When Sn in place of one Ta atom 4.2 Å below the Si-terminated TaSi2(10-12) surface is calculated with r²SCAN+rVV10 on rescaled rev-vdW-DF2 geometries (remark: the same calculation in rev-vdW-DF2 missed its lab check on pure metals; metastable, as a structure with a displaced host atom lies lower), the E_sub (Sn replacing Ta, solid α-Sn and solid Ta references) is 5.23 eV.
When SiF4 adsorbed on a free monolayer of MoS2 (coverage 0.72 per nm², intact) is calculated with r²SCAN+rVV10, the shortest nonbonded Si···S distance between adsorbate Si and surface S is 3.46 angstrom and the maximum adsorption-induced Si–F bond length change is 0.002 angstrom.
We ran r²SCAN+rVV10 on the reaction Cl(g) + H* → HCl(g) (abstraction by a radical) at a surface Ge atom next to Ge on hydrogen-passivated silicon (001) surface with 2×1 periodicity (lateral cell area of 2.36 nm²) and found that its difference in zero-point energy between the separated products and the separated reactants (products minus reactants) is -0.02 eV.
We ran r2SCAN meta-GGA on Cd diffusion along the Σ5(310)[001] STGB in fcc Cu (remark: this method missed its lab check) and found that its energy of the segregated solute minus that at its most stable site in bulk Cu is -1.02 eV.
We ran r²SCAN+rVV10//rev-vdW-DF2 on hydrogen abstraction from CH₃CH₂OH* by acac*, yielding CH₃CH₂O* and Hacac*, on Ni(111) (Hacac: acetylacetone (enol), acac: acetylacetonate) (remark: the same calculation in rev-vdW-DF2 missed its lab check; a lower minimum lies just before the saddle) and found that its reaction barrier referenced to the separately adsorbed reactants is 0.04 eV.
We ran r²SCAN-D4/SMD//B3LYP-D4 with no outer waters on the aqueous conversion of [RuF3(OH)(H2O)2] (octahedral, triplet) to [RuF3(OH)(H2O)2] (octahedral, singlet) (remark: not checked against measurements) and found that its standard Gibbs energy change at 25 °C is 88.6 kJ mol⁻¹.
When gaseous ZnH(OMe) (name: hydrido(methoxo)zinc) is calculated with binary-encounter-Bethe (BEB) theory on Hartree-Fock orbitals with an ωB97M-V threshold (remark: not checked against measurements), the total ionisation cross section σ_ion for 10 eV electrons is 0.0266 Å², the total ionisation cross section σ_ion for 12 eV electrons is 0.280 Å², the total ionisation cross section σ_ion for 15 eV electrons is 1.03 Å², the total ionisation cross section σ_ion for 20 eV electrons is 2.52 Å², the total ionisation cross section σ_ion for 30 eV electrons is 4.84 Å² and the total ionisation cross section σ_ion for 50 eV electrons is 6.96 Å².
We ran B2GP-PLYP-D3(BJ)//ωB97X-D3(BJ) on the gas-phase ion-pair formation e⁻ + Sn(OH)(Me-amd) → Sn(Me-amd)⁺ + OH⁻ + e⁻ (Me-amd: N,N'-dimethylacetamidinato) (remark: not checked against measurements) and found that its thermodynamic threshold (T = 0 K) is 7.77 eV.